formula, space group, case, theory, remark, result
monoclinic HfO2, "P21/c, #14", "substitutional Zr impurity at the Hf site neighboring an O vacancy (Zr_Hf–V_O), 3-coordinate O site, mean O–Hf bond length 2.08 Å, spin-only moments 1 μB (charge +1) and 0 μB (charge 0), charge 0 in a higher-lying local minimum", r²SCAN, the host also self-traps holes; such energies were too low in their lab check, vertical emission energy if radiative (hole capture at charge 0) 2.39 eV; vertical photoionization energy (hole release from charge +1) 4.25 eV
monoclinic ZrO2, -, "substitutional S impurity at the O site (S_O), 3-coordinate O site, mean O–Zr bond length 2.09 Å, spin-only moments 1 μB (charge +5) and 0 μB (charge +4), charge +4 in a higher-lying local minimum", r²SCAN, it has rearranged away from the named sites; one charge is never the lowest (negative U); an unsure charge correction; one charge would lose its carrier to a band; such energies were too low in their lab check, vertical emission energy if radiative (electron capture at charge +5) 3.14 eV
4H-SiC, "P63mc, #186", "interstitial Ta (Ta_i), spin-polarized, total moment 0 μB at charge state +3 and 1 μB at charge state +2", HSE, such energies were too low in their lab check, vertical emission energy if radiative (electron capture at charge +3) 1.58 eV; vertical photoionization energy (electron release from charge +2) 2.45 eV; vertical emission energy if radiative (hole capture at charge +2) 0.69 eV; vertical photoionization energy (hole release from charge +3) 1.56 eV
alpha-Al2O3, -, "interstitial O (O_i), spin-polarized, total moment 1 μB at charge state -1 and 0 μB at charge state -2", HISS, one charge is never the lowest (negative U); such values missed their lab check, vertical emission energy if radiative (electron capture at charge -1) 1.92 eV; vertical photoionization energy (electron release from charge -2) 8.13 eV; vertical emission energy if radiative (hole capture at charge -2) 1.31 eV; vertical photoionization energy (hole release from charge -1) 7.53 eV
diamond cubic Si, Fd-3m, "interstitial W, net spin 1 μB at charge +1 and 0 μB at charge 0", HSE, such energies were too low in their lab check, vertical emission energy if radiative (electron capture at charge +1) 0.69 eV; vertical photoionization energy (electron release from charge 0) 0.87 eV; vertical emission energy if radiative (hole capture at charge 0) 0.27 eV; vertical photoionization energy (hole release from charge +1) 0.45 eV
beta-Si3N4, -, "substitutional Ta impurity at the Si site (Ta_Si), spin-polarized, total moment 0 μB at charge state +1 and 1 μB at charge state 0", r²SCAN, such energies were too low in their lab check, vertical emission energy if radiative (electron capture at charge +1) 1.76 eV; vertical photoionization energy (electron release from charge 0) 3.22 eV; vertical emission energy if radiative (hole capture at charge 0) 1.76 eV; vertical photoionization energy (hole release from charge +1) 3.23 eV
β-Ga2O3, C2/m, "Ni on Ga's site, on the Ga site with 6 O neighbours at a mean 2.00 Å, net spin 0 μB at charge +1 and 1 μB at charge 0", HISS, the host also self-traps holes; such values missed their lab check, vertical emission energy if radiative (hole capture at charge 0) 0.11 eV; vertical photoionization energy (hole release from charge +1) 2.40 eV
wurtzite GaN, P63mc, "Os on Ga's site, net spin 2 μB at charge +3 and 1 μB at charge +2", r²SCAN, such energies were too low in their lab check, vertical emission energy if radiative (electron capture at charge +3) 1.83 eV; vertical photoionization energy (hole release from charge +3) 0.54 eV
zinc blende SiGe, -, "interstitial C (C_i), ordered-alloy cell, N↑ − N↓ equivalent to 1 μB with defect charge +1 and 0 μB with defect charge 0", r²SCAN, such energies were too low in their lab check, vertical emission energy if radiative (electron capture at charge +1) 0.58 eV; vertical photoionization energy (electron release from charge 0) 0.75 eV; vertical photoionization energy (hole release from charge +1) 0.20 eV
low quartz (SiO2), -, "substitutional Au impurity at the Si site (Au_Si), spin-polarized, total moment 0 μB at charge state -1 and 1 μB at charge state -2", DD-r²SCAN, a lower electronic state was found; such values missed their lab check, vertical emission energy if radiative (electron capture at charge -1) 0.55 eV; vertical photoionization energy (electron release from charge -2) 5.33 eV; vertical emission energy if radiative (hole capture at charge -2) 5.25 eV; vertical photoionization energy (hole release from charge -1) 10.03 eV
ZnGaInO4, P2/m, "Tc atom occupying a Ga lattice site, with its cations ordered, net spin 2 μB at charge +2 and 3 μB at charge +1", DD-r²SCAN, such values missed their lab check, vertical emission energy if radiative (electron capture at charge +2) 0.18 eV; vertical photoionization energy (electron release from charge +1) 3.06 eV; vertical emission energy if radiative (hole capture at charge +1) 1.02 eV; vertical photoionization energy (hole release from charge +2) 3.91 eV